DFT results

1. W diffusion along the fcc-Rh (001) Σ5 twist grain boundary: r2SCAN (remark: this method missed its lab check) Q along [310] (formation + migration) 2.38 eV, Q along [-130] (formation + migration) 2.33 eV, activation energy difference relative to bulk diffusion, along the easiest direction -1.84 eV, activation energy in the easiest direction minus the bulk value, plus the segregation energy -2.00 eV
2. the gas-phase protolysis SnCl2 + H2O2 → Sn(OOH)Cl + HCl: r²SCAN-D4//ωB97X-D3(BJ) molar reaction enthalpy ΔrH at T = 298 K 41.4 kJ/mol
3. quartz-type GeO2, S(O) center, net spin 1 μB at charge +1 and 0 μB at charge 0: DD-r²SCAN (remark: the same atoms are lower as another defect; such values missed their lab check) vertical optical emission energy, conduction band to defect, charge +1 before capture 3.99 eV, vertical electron photoionization energy of the defect in charge state 0 6.12 eV, photon energy of vertical emission on hole capture at charge 0, if radiative 1.70 eV, vertical optical ionization energy, hole to the valence band, initial charge state +1 3.84 eV
4. wurtzite AlN with Zn on 8.33% of the cation sites and Ge on 8.33% of the cation sites, stress-free, one quasi-random Al40Zn4Ge4N48 cell, uniform polarization reversal through the layered hexagonal structure: PBEsol (remark: not checked against measurements) activation barrier for ferroelectric switching 235.5 meV per formula unit, energy of the switched state relative to the initial state, with the dopant sites unchanged 1.8 meV per formula unit, half of the polarisation reversal 2P_s along the c-axis 134.5 μC/cm²
5. hydroxylated monoclinic HfO2(-111), with 2.3 terminal OH and 2.3 bridging OH per nm², O atom (bonded to H and C, and to Hf of the surface; donating an H bond to O) of intact adsorbed tBuOH, coverage 0.76 per nm²: HSE06 ΔSCF on r²SCAN+rVV10 geometries (remark: its lab check passed, but had no case like this) O 1s core-level binding energy (CLBE, from the surface's pre-adsorption vacuum level, aligned to one measured peak) 537.48 eV, XPS chemical shift of O 1s from the substrate component 2.28 eV
6. beta-Ga2O3 in C2/m, Na on Ga's site, on the Ga site with 6 O neighbours at a mean 2.00 Å, net spin 0 μB at charge 0 and 1 μB at charge -1: DD-r²SCAN (remark: a lower electronic state was found; one vibration describes it poorly; such values missed their lab check) Huang–Rhys factor on the q = 0 potential energy surface, starting from the q = -1 structure 29, effective phonon energy ħΩ in charge state 0, along the 0/-1 configuration coordinate 93 meV, effective phonon energy ħΩ in charge state -1, along the 0/-1 configuration coordinate 38 meV
7. amorphous In-Ga oxide (In:Ga = 1:5), Ga atom (bonded to 4 O at 1.82 to 1.89 Å) (the 3rd highest in coupling of 5 such), defect-free, quenched sample 6: HSE06 on r²SCAN geometries (remark: such values missed their lab check; a learned potential made the glass) C_Q(⁷¹Ga) -13.6 MHz
8. MgZnSe2 in #115, B(Se) center, an ordered alloy, in the growth that favours it most, with chemical potentials relative to the elements of 0 eV for B and -1.66 eV for Se: r²SCAN+rVV10 with HSE06 band edges (remark: not checked against measurements) defect formation energy of the +3 charge state for EF at the valence band edge 1.75 eV, defect formation energy of the +2 charge state for EF at the valence band edge 2.87 eV, defect formation energy of the 0 charge state for EF at the valence band edge 4.58 eV, defect formation energy of the -1 charge state for EF at the valence band edge 6.05 eV, defect formation energy of the -2 charge state for EF at the valence band edge 8.82 eV
9. Si(100)-(2×1), with one NH2 and one H on each dimer, and every NH2 on the same side of the row, band of the Si-N stretch of NH2 bonded to Si (4 modes per cell), 1.2 nm² cell: PBEsol (remark: not checked against measurements) IR band intensity per simulation cell (electric field along the surface normal) 40 km/mol
10. osmium adatom on iridium (111): r²SCAN+rVV10 (remark: this method missed its lab check on barriers; functionals disagree on its spin) adatom migration barrier for hopping in the most favourable direction 0.396 eV
11. a free-standing (111) film of 6 cation layers cut from polar orthorhombic (Pca21) ZrO2, polar axis c, with 1 × (OH⁻ added on the positive face and H⁺ added on the negative face), doped with 1 Si for Zr per 46 Å² cell, dopants in the middle layers: r²SCAN on r²SCAN+rVV10 geometries (remark: not checked against measurements) Si incorporation energy with uptake of α-cristobalite SiO2 and release of monoclinic ZrO2 2.139 eV per Si
12. InAlP2:Ge (space group P-4m2) with Ge substituting 1.56% of P, [Ge_P] = 3.4×10²⁰ cm⁻³, ordered alloy, periodic array of neutral dopants, at the undoped r2SCAN lattice, no spin-orbit coupling: r2SCAN (remark: not checked against measurements) rms hole–defect scattering matrix element of the dopant multiplied by supercell volume Ω, for q = 0.48 Å⁻¹ at 0.17 eV from the valence band maximum 230 eV Å³
13. elementary step SiHCl3* → SiCl3* + H* on NiSi(111) (Ni/Si termination, CH2CHCH2 precoverage 1.7 nm⁻²), 1.16 nm² cell: rev-vdW-DF2 (remark: this method missed its lab check on clean surfaces' barriers; any barrier to entering the layer is left out) transition-state level on the energy profile, with the gas-phase reactant as zero -0.27 eV
14. TaN in #187, cleavage through a sheet of C on N sites in the (10-10) plane, WC-type structure, 2.95 C per nm² or 1 per 4 primitive cells of the plane, neutral cell, cut between atomic planes 1.70 Å apart, with N outermost on one side and Ta on the other: r2SCAN (remark: r2SCAN probably overstates the clean faces' magnetism; the guest affects this cut only indirectly) rigid decohesion energy at an opening of 0.25 Å 0.665 J/m², rigid decohesion energy at an opening of 0.45 Å 1.707 J/m², rigid decohesion energy at an opening of 0.52 Å 2.103 J/m², rigid decohesion energy at an opening of 0.65 Å 2.835 J/m², rigid decohesion energy at an opening of 0.9 Å 4.130 J/m², rigid decohesion energy at an opening of 1.4 Å 5.746 J/m²
15. adsorbate-free Pd (111) facet, surface Pd atom (bonded to H and 9 Pd; level with the adsorbate-free surface's top heavy atom; one of 6 alike) beside reacted GeH4 (split into GeH (on Pd) and 3 × H (on Pd)), coverage 0.95 per nm²: r²SCAN on r²SCAN+rVV10 geometries (remark: other products may be lower) net Bader charge of the palladium atom in the ground state 0.00 e, final-state Bader charge of Pd, including the core-hole charge 0.18 e
16. hydrogen-covered Si(001) with a (2×1) reconstruction, reaction Ga(CH3)3(g) + H* → Ga(CH3)2* + CH4(g) (exchange with a surface group; the two bonds swap partners) at a surface Ge atom next to Ge, 2.36 nm² cell: r²SCAN+rVV10 (remark: its k-points omit Γ, so the gap may be too wide) post-reaction slab LUMO (vs. vacuum, any volatile product removed) -3.22 eV
17. SiH2F2* scission to SiHF2* + H* on Si-terminated ZrSi2 (021) (axis convention c < a < b): harmonic transition-state theory on rev-vdW-DF2 (remark: this method missed its lab check on barriers; DFT didn't follow the whole path) log10 k_fwd (s⁻¹) at 200 °C 9.8, log10 k_fwd (s⁻¹) at 300 °C 10.1, log10 k_fwd (s⁻¹) at 400 °C 10.4, log₁₀(k_−1/s⁻¹), reverse step, per site with θ = 1 for each reacting adsorbate, T = 300 °C 0.9, log10 of the reactive sticking probability at 300 °C -3.1
18. CCHCHCC* dissociation into CHCHCC* and C* on the Al/Ru-terminated RuAl(110) surface: RPBE//rev-vdW-DF2 (remark: not checked against measurements) reaction energy for separately adsorbed reactants and products 0.20 eV
19. first transition state in the aqueous cleavage of the Si-C bond of SiF3-CH2Cl (a cluster model of a low-k film, as made or after a plasma) by acid hydrolysis with H3O⁺, 3 further explicit waters, etchant at 1 mol/L, associative path; at this point: Si-O forms and H transfer: B3LYP-D4/C-PCM length of the Si–C bond to the leaving group 1.900 Å, imaginary-mode frequency νi (magnitude) 499 1/cm, length of the forming Si–O bond 1.878 Å, bond angle between the attacking and departing groups 178 °
20. Si at the coherently matched interface of an h-BN bilayer with Cu(111), one solute atom per 0.66 nm², matched at 1:1 surface cells, rotated by 0°, BN strained by 0.7% and 0.7%: RPBE+D4 (remark: the same calculation in r2SCAN missed its lab check; an idealized interface, with no sites tried inside the BN) free-surface minus interface segregation energy per solute atom (Rice-Wang, negative = embrittling), with the solute on the Cu fracture surface -0.08 eV
21. ligand-exchange pathway from Si(CH3)2(OCH3)2 + Al(CH3)3 to Si(CH3)3(OCH3) + Al(CH3O)(CH3)2 in the gas phase: ωB97X-D3(BJ) Si-C distance (new bond, first product) 1.86 Å, Mayer bond order of the new Si-C bond in the first product 1.15, charge on Si in the first product from Hirshfeld population analysis 0.43 e, Al–O internuclear separation for the new bond in the second-listed product 1.70 Å, BO_Mayer(Al–O) of the new bond in product 2 1.14, Al Hirshfeld charge (product 2) 0.62 e
22. •Si≡Si3 defect near the HfO2/Si(001) interface, 0.7 Å into the Si from interface 2, the lower (001) face of Si against HfO2, total charge 0, reaction: Si• + HF → Si-F + H: r2SCAN (remark: one path at one site in one model; the released atom ends up bonded, not free; the reactants have a lower arrangement; a carrier stays in the bands, so the reacting atoms have another charge; not checked against measurements) reaction energy ΔEr (EFS − EIS) -0.83 eV
23. monoclinic ZrO2, Si(Zr)-Ti(Zr) associate, charge 0, atom: O with 1 Si at 1.66 Å, 1 Zr at 2.20 Å and 1 Ti at 2.25 Å, 1.7 Å from the defect: PBEsol ΔSCF on r²SCAN geometries (remark: such values missed their lab check) O 1s binding energy shift with respect to the corresponding site in the pristine bulk 0.70 eV, ΔEB(O 1s) relative to the perfect-crystal O site average 0.48 eV
24. a-InGaZnO4 surface at a coverage of 6.9 OH/nm², band of the antisymmetric Al-C stretch of CH3 bonded to Al (mixed with the skeletal bend at Al bonded to two C and two O; one mode per cell) at the reacting site before the step O-H* + O-AlMe2* → (O)2AlMe* + CH4 (earlier: AlMe3 monomer binds at O-H and loses Me as CH4), 1.2 nm² cell: r²SCAN+rVV10 (remark: such values missed their lab check in r2SCAN+rVV10; one small patch, and a learned potential made the glass; noisy force constants) wave number (harmonic) 681 1/cm